Q: What does r2SCAN on HSE06 geometries give for substitutional C on the O site in monoclinic hafnium oxide (charge +3, spin 1/2, on the O site with 3 Hf at a mean 2.08 Å, about C1 symmetry, nucleus: O with 4 Hf at 2.07 to 2.30 Å, 4.16 Å from the atom with the most spin) (remark: in a test radical the isotropic part was over 25% off the all-electron value)?
A: The ¹⁷O A_iso is -6.94 MHz and the ¹⁷O axial hyperfine parameter b with A∥ = a + 2b is -2.23 MHz.

Q: What does r2SCAN on HSE06 geometries give for a native O interstitial paired with a native O interstitial in alpha-quartz silica (charge 0, spin 1, about C1 symmetry, nucleus: O with 2 Si at 1.60 to 1.61 Å, 2.47 Å from the atom with the most spin) (remark: in a test radical the isotropic part was over 25% off the all-electron value)?
A: The ¹⁷O A_iso is 2.17 MHz and the ¹⁷O axial hyperfine parameter b with A∥ = a + 2b is 0.39 MHz.

Q: What does r2SCAN on HSE06 geometries give for substitutional Ge on the Al site in α-alumina (charge -2, spin 1/2, about C3 symmetry, nucleus: O with 3 Al at 1.78 to 1.86 Å, 2.73 Å from the atom with the most spin, mean of 3 alike) (remark: this charge is never the stable one; in a test radical the isotropic part was over 25% off the all-electron value)?
A: The ¹⁷O A_iso is -36.1 MHz and the ¹⁷O axial hyperfine parameter b with A∥ = a + 2b is -4.92 MHz.

Task: estimate the HSE result for substitutional Ti on the Hf site in HZO in Pc (polar orthorhombic phase, Hf and Zr in alternate (001) planes, charge +2, spin 1, about C1 symmetry, nucleus: O with 2 Zr at 2.02 to 2.26 Å and 1 Hf at 2.12 Å, 2.68 Å from the atom with the most spin) (remark: a lower, rearranged state exists).
Answer: ¹⁷O A_iso -4.28 MHz, ¹⁷O axial hyperfine parameter b with A∥ = a + 2b -4.24 MHz, ¹⁷O quadrupolar coupling constant C_Q 1.87 MHz, EFG asymmetry (V_xx − V_yy)/V_zz 0.53, spin density integrated over the atom's Voronoi cell 0.053 electrons and s contribution to the site's PAW-sphere spin magnetisation 0.001 electrons

Q: What does HSE give for substitutional N on the O site in IGZO in P2/m (Ga and Zn ordered in rows, charge +1, spin 1, on the O site with 2 Ga and 2 Zn at a mean 1.99 Å, about Cs symmetry, nucleus: O with 2 Ga at 1.88 to 1.94 Å and 1 Zn at 2.05 Å, 2.83 Å from the atom with the most spin, mean of 2 alike) (remark: this charge is never the stable one)?
A: The ¹⁷O A_iso is -6.38 MHz, the ¹⁷O axial hyperfine parameter b with A∥ = a + 2b is -4.88 MHz, the spin density integrated over the atom's Voronoi cell is 0.056 electrons, the s contribution to the site's PAW-sphere spin magnetisation is 0.002 electrons and the p-orbital spin population in the atom's PAW sphere is 0.051 electrons.

Q: What does HSE give for Ti on Zr's site in monoclinic ZrO2 in P21/c (charge +1, spin 1/2, about C1 symmetry, nucleus: O with 3 Zr at 2.16 to 2.24 Å and 1 Ti at 2.29 Å, 2.85 Å from the atom with the most spin) (remark: a lower, rearranged state exists)?
A: The ¹⁷O A_iso is -3.75 MHz, the ¹⁷O axial hyperfine parameter b with A∥ = a + 2b is -3.28 MHz, the ¹⁷O quadrupolar coupling constant C_Q is -1.60 MHz, the EFG asymmetry (V_xx − V_yy)/V_zz is 0.54, the spin density integrated over the atom's Voronoi cell is 0.017 electrons and the s contribution to the site's PAW-sphere spin magnetisation is 0.001 electrons.